Computed values

r2SCAN ΔSCF on r2SCAN+rVV10 geometries predicts that an I atom (bonded to Si, and to Hf of the surface; accepting an H bond from O) of intact adsorbed SiI4 on a-HfO₂ (6.7 OH/nm²) (adsorbate coverage of 0.84 per nm²) (remark: its lab check passed, but had no case like this; one small patch, and a learned potential made the glass; at best metastable, as a reacted form is lower) has a binding energy Eb of the iodine 3d5/2 level with respect to the vacuum level of the surface without adsorbates (calibrated to one measured line) of 623.33 eV.